Computed values

Formula, Space group, System, Theory, Computed maximum bandgap in the neighbourhood of the Fermi energy [eV], Computed energy of the lowest unoccupied state relative to the highest occupied state [eV], Total magnetic moment per cell [Bohr magnetons], Largest local magnetic moment (spin contribution) [Bohr magnetons]
Ba3MnGe2O8, "P-3m1, #164", "neutral Mn-on-Ge antisite, 28-atom supercell", HSE, 2.018, 0.295, 13, 4.582